Compound  Symmetry  System  Functional  Remark  Result
Lu<sub>2</sub>Si<sub>2</sub>O<sub>7</sub>  P2<sub>1</sub>/c, No. 14  -  DFT-r2SCAN  -  electron effective mass 0.47 electron masses
Cu3Au-type VPt<sub>3</sub>  -  Mn<sub>Pt</sub>, 1 in 24  DFT-PBEsol  doubtful  density of states within about 0.4 eV of the Fermi level 0.995 states/eV per atom; spin polarisation near the Fermi level 63.73 %; net spin moment of the cell 6.883 μB; largest spin moment on one atom 2.968 μB
L12 Fe<sub>3</sub>Ge  -  Pd<sub>Ge</sub>, 1 in 8  r²SCAN+rVV10  -  density of states within about 0.4 eV of the Fermi level 0.526 states/eV per atom; spin polarisation near the Fermi level -17.03 %; largest spin moment on one atom 2.700 μB
Au10ZnAgSb2  I4/mmm  -  OFR2  -  density of states within about 0.4 eV of the Fermi level 0.396 states/eV per atom
Sc7Te  Cmcm  -  DFT-HSE06  -  density of states within about 0.4 eV of the Fermi level 0.857 states/eV per atom
SrNbIr  P4/nmm  (100) surface, 6.8 Å film  DFT (LDA)  -  density of states within about 0.2 eV of the Fermi level 1.307 states/eV per atom
Mg<sub>2</sub>VI<sub>6</sub>  C2/m, No. 12  two-dimensional (2D) nanosheet, 2 layers  EV93  -  largest spin moment on one atom 2.639 μB
MgZnAl<sub>4</sub>O<sub>8</sub>  R3m, No. 160  neutral V<sub>Al</sub> (4-fold site), 56-atom cell  DFT-PBEsol  doubtful: the moment doesn't fit the electron count, so bands are partly filled on this k-mesh  net spin moment of the cell 2.409 μB; largest spin moment on one atom 0.170 μB